First-principles data

Y4BiAs2Se (space group P2/m, monoclinic) by r2SCAN+SOC => DOS near E_F (about ±0.4 eV) 0.271 states/eV per atom
AgAu3Hg4Se2S2 (space group P1, triclinic) by SOGGA (remark: doubtful: it includes the strain energy of another functional's geometry) => formation energy per atom -0.04 eV atom⁻¹